DFT results

Calculations on SrYAuSe3 in P21/m with PET-OMat-S (machine-learned potential) yield a V/N of 26.4 Å^3/atom.
With HSE06 hybrid DFT, we obtain for monoclinic Tl₄CdHgSe₄ in P2/m a V/N of 33.3 Å^3/atom.
With PET-MAD-S 1.6 (machine-learned potential), we obtain for orthorhombic ScAl₂Te₄ in Imma a V/N of 29.5 Å^3/atom.
With r2SCAN meta-GGA, we obtain for orthorhombic Sr₃As₂ in Immm a V/N of 40.4 Å^3/atom.
With GGA-PBEsol, we obtain for michenerite (PdBiTe) a V/N of 24.5 Å^3/atom.
Calculations on Mg2Cd3S5 in R-3m with SevenNet-l3i5 (machine-learned potential) yield a V/N of 19.8 Å^3/atom.
Calculations on Pb2Sn2Se3Te in Amm2 with rVV10 yield a V/N of 30.3 Å^3/atom.
Calculations on orthorhombic Pt₃Ni₄ in Immm with MEAM (force field) yield a V/N of 12.7 Å^3/atom.